formula & symmetry & theory & remark & BaO–SrO mixing energy (Fm$\bar{3}$m endmembers as reference) [meV/atom] \\
\hline
BaSrO2 & P4/mmm & RPA@r2SCAN & doubtful: the cell and its end members may not have kept one structure & 51.81 \\